Simulation summary

Crystal, Symmetry, System, Functional, Remark, Total energy with respect to the Cc-ordered phase [meV/atom]
SnCu2S3, No. 8, ordered Cm structure, GGA-PBEsol, doubtful: it includes the strain energy of another functional's geometry, 57.83
ScInAlN3, Cm, Cm order with 57% unlike pairs, GGA-PBEsol, doubtful: it includes the strain energy of another functional's geometry, 5.291
MgZn3O4, Pc, -, r²SCAN, -, -0.300
Nb2AsP, Cm, -, GGA-PBEsol, -, 5.077
TaNb2P3, C2, -, BLYP, -, -0.170
AlGa2Sb3, No. 8, ordered Imm2 structure, GGA-PBEsol, -, 0.046
Ga2AlN3, No. 8, -, r²SCAN, doubtful: it includes the strain energy of another functional's geometry, 3.554